Computed values

substitutional Cl on the O site in amorphous In-Ga-O (In:Ga = 2:1) (3-fold O site, pre-defect distances 1.85/1.87 Å to Ga and 2.30 Å to In) was studied in HISS (remark: a learned potential made the glass; not checked against measurements; one site in one model; may include the glass's own relaxation; includes a lasting rearrangement of the glass), where its E$_{c}$ − ε(-1/+1) equals -0.51 eV.

Within r2SCAN on PBEsol geometries, Cl randomly substituted for N in HfN in Fm$\bar{3}$m (concentration 12% on the nitrogen sublattice, 5.8 per 100 sites overall) is found to have a g(E$_{F}$), electronic density of states per atom at the Fermi level of 0.32 states/(eV atom).

Within RPBE, GaAs in F$\bar{4}$3m ([221] tensile deformation with full transverse and shear relaxation) is found to have a Cauchy stress at 1% tensile strain of 1.03 GPa, a Cauchy stress at 2.5% tensile strain of 2.51 GPa, a Cauchy stress at 5% tensile strain of 4.73 GPa, a Cauchy stress at 7.5% tensile strain of 6.55 GPa, a Cauchy stress at 10% tensile strain of 8.02 GPa and a Cauchy stress at 12.5% tensile strain of 9.08 GPa.

Solute Co atoms in Hf in P6$_{3}$/mmc was studied in optB86b-vdW on r2SCAN geometries (remark: the same calculation in r2SCAN missed its lab check on differences between solutes; this route is in doubt), where its activation energy for vacancy-mediated diffusion at equilibrium, referenced to the most stable site equals 2.97 eV.

The Ga$_{\mathrm{Al}}$–v$_{\mathrm{N}}$ complex in wurtzite AlN (charge -1, atom: Al with 3 N at 1.90 to 1.96 Å, 1.8 Å from the defect) was studied in PBEsol ΔSCF on r2SCAN geometries (remark: such values missed their lab check, which had only other elements), where its Al 2p binding energy shift with respect to the pristine bulk equals -0.84 eV.

the reaction Ti(CH3)Cl3* + SiH3* → Ti(CH3)Cl2* + SiH3Cl* on Si-terminated C49-TiSi2(021) (axes a < c < b) was studied in harmonic transition-state theory on rev-vdW-DF2 (remark: this method missed its lab check on barriers; the barrier may be too low, as DFT didn't follow the whole path; DFT didn't follow the whole path), where its lg(k$_{f}$/s⁻¹) at 200 °C, site-normalised, unit coverages equals -0.3, its lg(k$_{f}$/s⁻¹) at 300 °C, site-normalised, unit coverages equals 1.6 and its lg(k$_{f}$/s⁻¹) at 400 °C, site-normalised, unit coverages equals 2.9.

An O atom (bonded to 2 In and 1 Ga; 3.15 Å from the defect) at interstitial H (charge -1; as H on metal; nearest metals In at 1.9 Å, In at 1.9 Å, Zn at 3.0 Å, Ga at 3.3 Å and In at 3.4 Å) in a-In–Ga–Zn–O with cation ratio In:Ga:Zn = 2:2:1 was studied in LAK on r2SCAN geometries (remark: such values missed their lab check; a learned potential made the glass; usually not the lowest form at this charge), where its ¹⁷O QCC (C_Q) equals 2.46 MHz.

Within RPBE on r2SCAN+rVV10 geometries, a single Ru atom on unsupported pristine trigonal-prismatic (1H) monolayer WSe$_{2}$ at 4% equibiaxial tensile strain (remark: the same calculation in r2SCAN+rVV10 missed its lab check) is found to have an E$_{b}$ at the lowest-energy site, relative to the free atom (positive = bound) of 2.39 eV and a transition-state energy for penetration relative to the free atom of -1.41 eV.